First-principles data

one Ar atom on free-standing monolayer H-phase MoSe2 with a single Se → O substitution in the upper Se layer | rev-vdW-DF2 on r2SCAN+rVV10 geometries (remark: r2SCAN+rVV10 missed its lab check on the few such cases measured) | adsorption energy in the physisorption well on the upper side, negative if bound: -0.155 eV | adsorption energy (in its physisorption well on the way out below, negative if bound): -0.087 eV
one Kr atom on free-standing monolayer 1H-MoS2 with a hole of one ring (three Mo and three S columns) | HSE06-D3(BJ) on r2SCAN+rVV10 geometries (remark: r2SCAN+rVV10 missed its lab check on the few such cases measured; the empty sheet may be in a higher spin state; an electronic state is unsure) | physisorption energy (negative if bound): -0.410 eV
O_ad on the (10-11) face of Ru, 1.5 O atoms/nm², most stable site | RPBE on rescaled rev-vdW-DF2 geometries (remark: the same calculation in rev-vdW-DF2 missed its lab check on pure metals) | binding energy of O on the surface with respect to gaseous H2O − H2 (negative when exothermic): -0.29 eV
atomic B on the Si-terminated hexagonal MoSi2(10-11) surface, 1.4 B atoms/nm², most stable site | RPBE on rescaled rev-vdW-DF2 geometries (remark: the same calculation in rev-vdW-DF2 missed its lab check on pure metals) | energy change on dissociating gaseous BH3 into one B adatom and 3/2 H2(g) (negative if energy is released): -0.66 eV